Calculations on lead hafnate [P4mm] with r2SCAN (remark: doubtful) yield a hole mass (harmonic mean over directions) of 0.589 m_e. With r2SCAN+D3(BJ), we obtain for Ga4Al4TeSe7 [P3m1] a lattice constant a of 3.788 Å, a lattice constant c of 32.65 Å, a density of 4.368 g/cm³, a mean distance to the nearest neighbour of 2.463 Å, a shortest distance from Ga to its first shell of neighbours of 2.419 Å and a longest distance from Ga to its first shell of neighbours of 2.587 Å. Calculations on K2TaSBr5 [I4mm] with PBEsol (remark: doubtful) yield a mean electron mass of 0.96 m_e. Calculations on Re3FePdNi3 [P4mm] with HSE06 yield a calculated band gap of 0.00 eV. Calculations on Pd5Bi [Cmme] with mBEEF (remark: doubtful: it includes the strain energy of another functional's geometry) yield an energy of formation of -0.21 eV/atom. Calculations on BeHgPbSe4 [Ama2] with optB86b-vdW yield a density of states within about 0.4 eV of the Fermi level of 0.384 states/eV per atom. With PBEsol, we obtain for Co3PtPd3Al [C2/c] a mean distance from the Co site to its 12 nearest neighbours of 2.645 Å. Calculations on Ba8Cu3Ag3Zn2 [P1] with HSE06 yield a volume of 36.9 Å³/atom.